First-principles data

Q: What does LDA give for spinel CuCr$_2$Te$_4$ (spins up-up-down-down)?
A: The maximum atom-resolved spin moment is 2.582 μB and the energy relative to the ferromagnetically initialized state is 82.86 meV per Cr atom.
Experiment gives CuCr2Te4 (spinel, Fd-3m) an ordered moment of 3.1118 μB (for Cr, 4.2 K, B site).

Task: estimate the r2SCAN result for MgV$_3$O$_8$ (space group C2/m).
Answer: maximum atom-resolved spin moment 0.906 μB

Task: estimate the SCAN0 result for CsK$_2$Cr$_3$Te$_6$ (space group C2/m) (spins ferromagnetic).
Answer: maximum atom-resolved spin moment 3.571 μB

Q: What does PBEsol give for K$_2$PbMnV$_2$O$_8$ (space group P-3m1)?
A: The maximum atom-resolved spin moment is 3.960 μB.